Simulation summary

bcc W symmetric tilt Σ9 (114)/[1-10] GB with Mo solute, W substitutional site, 1.3 Å off the boundary plane, 1 solute/0.85 nm² by r2SCAN (remark: this method missed its lab check) -> segregation energy from a substitutional site in bulk W (negative if bound) -0.11 eV
F at the coherent interface of W(001) with TiN(001), lowest-energy interstitial site, 1 solute per 0.80 nm², 1:1 surface-cell coincidence, twist 0°, TiN strain 5.9% and 5.9% by r2SCAN (remark: not checked against measurements; an idealized interface, with no sites tried inside the TiN; a lower, rearranged form isn't counted) -> segregation energy from a substitutional site in bulk W (negative if bound) -2.11 eV